First-principles data

Al/Rh-terminated RhAl(110) with adsorbed BO
functional: rev-vdW-DF2
shortest B-Rh distance (adsorbate B, surface Rh): 2.04 Å
B–O bond distance in the adsorbate: 1.24 Å

aqueous equilibrium [VO(OH)3] + H2O2 + H2O ⇌ [VO(O2)(OH)(H2O)3], ligand, in any protonation state: peroxide
functional: ωB97M-V/SMD//B3LYP-D4 with no outer waters
remark: not checked against measurements, and ωB97M-V/SMD's mean absolute error on binding constants is 8.1 log units
log K at 25 °C: -4.7
standard reaction Gibbs energy at 25 °C: 26.9 kJ mol⁻¹

tetragonal GeSi3 (space group P-4m2), O dopant on a Ge site, ordered alloy
functional: DD-RSH-CAM
remark: this method missed its lab check
(0/-) CTL above the VBM: 0.76 eV
(0/-) CTL below the CBM: 0.13 eV

hexagonal Ru (space group P6_3/mmc), native Ru interstitial, Ru–Ru dumbbell centered on the Ru lattice site, lowest-energy dumbbell identified
functional: RPBE + dilute-defect thermodynamics with r2SCAN vibrations
remark: not checked against measurements
log10 of the equilibrium defect concentration per lattice site at 400 °C: -50.5